Calculated properties

hexagonal CuWSe2 (space group P63mc) | PET-OMat-S (machine-learned potential) | bulk modulus: 97 GPa
PdAuZn (space group I4mm) | DFT-PBEsol | bulk modulus: 166 GPa
trigonal AlAsSiS (space group P3m1) | PET-MAD-S 1.6+D3(BJ) (machine-learned potential) | bulk modulus: 38 GPa
hexagonal AlAuZr (space group P63/mmc) | PET-OMAD-S (machine-learned potential) | bulk modulus: 122 GPa